Calculated properties

hexagonal Ti$_{6}$PtGe$_{2}$ (P-62m, #189) by HSE06 hybrid DFT → density of states within about 0.2 eV of the Fermi energy 0.630 states/eV per atom
tetragonal VPt$_{4}$ (I4/m, #87) by DFT (PBEsol) → density of states within about 0.2 eV of the Fermi energy 1.211 states/eV per atom